Zn₃AuCa in I4mm, no. 107 | r2SCAN+SOC | N(E) within ~0.2 eV of EF: 0.437 states/eV per atom
NiZr₂P in Amm2, no. 38 | GAM | cell volume per atom: 16.3 Å³/atom
MoCuZn2 in P4/mmm | PET-OMAD-S (machine-learned potential) (remark: without LO-TO splitting) | top zone-centre optical mode: 244 1/cm
TiZr₂HfN₄ in Pmmm, no. 47 | DFT-PBEsol | cell volume per atom: 11.2 Å³/atom
ScAgGeS₄ in I-4, no. 82, on the lattice of AgAlGeS4 | hybrid DFT (HSE06) | average nearest-neighbor distance: 2.275 Å | average nearest-neighbor distance at the 4-coordinate Sc site: 2.426 Å
AlB3N4 in P-4m2, +1.5% uniaxial strain along [110] | DFT-PBEsol (remark: without LO-TO splitting) | top zone-centre optical mode: 1152 1/cm
Ga₃InP₂Sb₂ in R3m, no. 160 | DFT-PBEsol | elastic stiffness coefficient c44: 26.26 GPa | polycrystalline Poisson's ratio ν (Hill average): 0.269 | theoretical Vickers hardness (Hv, empirical model): 4.826 GPa | isotropic aggregate VP: 4.445 km/s | polycrystalline transverse sound velocity: 2.499 km/s | Debye temperature from elastic constants: 281.1 K
TiAl₂SrO₆ in R-3, no. 148 | WC (remark: doubtful: it includes the strain energy of another functional's geometry) | E_f: -3.07 eV atom⁻¹
ZnSc₂La in P4mm, no. 99 | DFT (LDA) | theoretical Eg: 0.00 eV
Nb₂TiCN₂ in P3m1, no. 156 | hybrid DFT (HSE06) | total magnetic moment per atom: 0.04 μB per atom
PtMoHfS₆ in P3m1, no. 156 | rVV10 | softest optical mode frequency at q = 0 (negative if unstable): 23.86 1/cm
B2 MgLa in Pm-3m | PET-OMAD-S (machine-learned potential) | elastic stiffness coefficient c11: 32.69 GPa | elastic stiffness coefficient c12: 33.76 GPa | elastic stiffness coefficient c44: 27.82 GPa